Calculated properties

VMoS₂Se₂ (space group P-6m2, hexagonal), Sc_Mo, (0001) biaxial strain ε∥ = +2.4% (ordered-cell indexing), 1 of 4 sublattice sites
functional: PBE+D3(BJ)
D(E) averaged from about 0.4 eV below to about 0.4 eV above EF: 0.476 states/eV per atom
DOS spin polarization near EF: -6.59 %
total spin magnetic moment of the cell: 3.88 Bohr magnetons
highest spin magnetic moment among all atomic sites: 0.864 Bohr magnetons

AgCuAl₆ (space group P4/mmm, tetragonal), Fe_Cu, site fraction 1/4
functional: PBE
D(E) averaged from about 0.4 eV below to about 0.4 eV above EF: 0.404 states/eV per atom

ZrTa₂Si₆ (space group C222, orthorhombic)
functional: PBE
D(E) averaged from about 0.4 eV below to about 0.4 eV above EF: 0.251 states/eV per atom

CuZnSe₂ (space group R3m, rhombohedral), neutral v_Se (next to 3 Cu and 1 Zn), 28 atoms per supercell
functional: PBE
D(E) averaged from about 0.4 eV below to about 0.4 eV above EF: 0.424 states/eV per atom

TaMoS4 (space group P-6m2), Cl substituting for S (next to 3 Mo), 6.25% Cl
functional: PBE
D(E) averaged from about 0.4 eV below to about 0.4 eV above EF: 0.437 states/eV per atom

PdAu (space group R-3m, rhombohedral), Pt_Au, +0.8% (0001) biaxial strain ({111} of the parent cubic lattice), 1 out of 16 replaced
functional: revPBE
remark: doubtful
D(E) averaged from about 0.4 eV below to about 0.4 eV above EF: 0.701 states/eV per atom

Zr₂CSn MAX phase (space group P6₃/mmc, hexagonal), B_C, site fraction 1/8
functional: PBE
D(E) averaged from about 0.4 eV below to about 0.4 eV above EF: 0.384 states/eV per atom

VRu₂IrO₈ (space group Pm, monoclinic)
functional: BLYP
D(E) averaged from about 0.4 eV below to about 0.4 eV above EF: 0.575 states/eV per atom
DOS spin polarization near EF: 22.08 %
highest spin magnetic moment among all atomic sites: 0.591 Bohr magnetons

Pt₃S₂Se₄ (space group P-3m1, trigonal), neutral v_Se (site 1 of 2), 36 atoms per supercell
functional: PBE+D3(BJ)
remark: doubtful: the average over energy may be far from the value at the Fermi level itself, and can even change the other way
D(E) averaged from about 0.4 eV below to about 0.4 eV above EF: 0.246 states/eV per atom

CuPt-ordered Ga₂AsSb (space group R3m, rhombohedral), Si_As, site fraction 1/7
functional: r2SCAN
D(E) averaged from about 0.4 eV below to about 0.4 eV above EF: 0.124 states/eV per atom

Hf₅ZrN₆ (space group P-3m1, trigonal), neutral v_Hf (site 1 of 3), 36 atoms per supercell
functional: r2SCAN
D(E) averaged from about 0.4 eV below to about 0.4 eV above EF: 0.264 states/eV per atom

CsK (space group Pm-3m, cubic)
functional: PBEsol
D(E) averaged from about 0.4 eV below to about 0.4 eV above EF: 0.954 states/eV per atom
mixing energy relative to Cs and K in the Im-3m structure: 3.596 meV per atom